We ran PET-OMat-S (machine-learned potential) on In₃Al₂P₂Sb₃ in R3m, #160 and found that its volume is 29.7 Å³ per atom. We ran PET-MAD-S 1.6 (machine-learned potential) on BaCaCu₂Zn₂ in P3̄m1, #164 and found that its volume is 23.2 Å³ per atom. We ran r²SCAN+D3(BJ) on K₂CdFCl₃ in Immm, #71 and found that its volume is 25.5 Å³ per atom. When AlIn₆GaN₈ in P3m1, #156 is calculated with PBEsol, the volume is 14.3 Å³ per atom.